Computed values

crystal & symmetry & functional & remark & result \\
\hline
Hf2SnSe6 & R-3 & DFT (LDA) & doubtful: it includes the strain energy of another functional's geometry & formation energy -0.96 eV per atom \\
LaOScSe2 & P4/nmm, #129 & TASK & - & onset of strong absorption (10 per μm) 2.861 eV; reflectance at 589 nm 21.31 %; refractive index at 589 nm 2.714; extinction coefficient at 589 nm 0.042; refractive index at 193 nm 1.910; extinction coefficient at 193 nm 0.918 \\